r2SCAN predicts that Ti4Pt2Zn5 in P2/m has an EFG V_zz (Pt) of -9.07 ×10²¹ V/m² and a Pt-site field-gradient asymmetry parameter of 0.33.

r²SCAN+rVV10 predicts that Rb4IrSbCl12 in P4/mmm has an EFG V_zz (Ir) of -6.29 ×10²¹ V/m² and an Ir-site field-gradient asymmetry parameter of 0.00.

r2SCAN gives La2IrSi3 in Fmmm an EFG V_zz (Ir) of 46.7 ×10²¹ V/m², an Ir-site field-gradient asymmetry parameter of 0.07, a magnitude of the Ir quadrupole coupling constant of 922 MHz and a highest Ir NQR frequency of 462 MHz.

r²SCAN+rVV10 predicts that Hg2P2Se6 in C2/c has an EFG V_zz (Hg) of -21.1 ×10²¹ V/m², a Hg-site field-gradient asymmetry parameter of 0.91, a magnitude of the Hg quadrupole coupling constant of 197 MHz and a highest Hg NQR frequency of 111 MHz.

r2SCAN predicts that BaPtAl3 in I4mm has an EFG V_zz (Pt) of -3.92 ×10²¹ V/m² and a Pt-site field-gradient asymmetry parameter of 0.00.

r2SCAN gives CaGeIrO5 in C2/c an EFG V_zz (Ir) of 33.0 ×10²¹ V/m², an Ir-site field-gradient asymmetry parameter of 0.14, a magnitude of the Ir quadrupole coupling constant of 650 MHz and a highest Ir NQR frequency of 326 MHz.

r2SCAN gives Nb14RhPt in Cmmm an EFG V_zz (Pt) of 20.4 ×10²¹ V/m² and a Pt-site field-gradient asymmetry parameter of 0.47.

r2SCAN gives ZrPt2In7 in I4/mmm an EFG V_zz (Pt) of 1.22 ×10²¹ V/m² and a Pt-site field-gradient asymmetry parameter of 0.00.